Calculated properties

Calculations on an O atom (bonded to 3 Hf at 2.02 to 2.11 Å; 2.7 Å from the defect's centre; 4.5 Å into the amorphous HfO2 from the other interface) at interstitial H (charge +1; 6.7 Å into the amorphous HfO2 from the interface) in a stack of 1L WSe₂ covered by amorphous HfO₂ with r²SCAN ΔSCF on HSE06+D3(BJ) geometries (remark: atoms' shifts narrowly missed their lab check; one small model of the interface; includes a wider rearrangement of the stack) yield an O 1s core-electron binding energy shift (ΔCEBE), zeroed at the interior average of the amorphous HfO₂ film without the defect of 0.02 eV. With DD-PBE0 on HSE06 geometries, we obtain for a nearest-neighbor C_N–P_Si pair in sinoite (Si₂N₂O) (charge -1, spin 1/2, about C1 symmetry, nucleus: P with 1 C at 1.71 Å, 1 O at 1.74 Å and 2 N at 1.74 to 1.86 Å, part of the defect and with the most spin) (remark: this charge is never the stable one) an integrated spin magnetization in the atom's Voronoi volume of 0.459 electrons. Calculations on the reaction SiHCl3(g) → SiHCl2* + Cl* (dissociative adsorption) at the two atoms of one dimer (bare Si and bare Si) on otherwise H-passivated 3C-SiC(001)-2×1 (1.52 nm² supercell) with r²SCAN+rVV10 (remark: not checked against measurements) yield a ΔE_ads before reaction (negative if bound) of -0.51 eV and a reaction energy ΔE, separated reactants → product of -2.95 eV. Calculations on the band of the bend of OH bonded to two Al and Mo (one mode per cell) at the reacting site before the step O-H* + (O)2MoF4* → (O)3MoF3* + HF (earlier: MoF6 binds at O-H and loses F as HF, then the grafted group loses F as HF to another O-H) on hydroxylated α-Al₂O₃(0001) surface with 15.3 bridging OH groups per nm² (1.4 nm² surface cell) with r²SCAN+rVV10 (remark: such values missed their lab check in r2SCAN+rVV10; less sure, as it couples to atoms that were held) yield a band position (harmonic approximation) of 678 1/cm.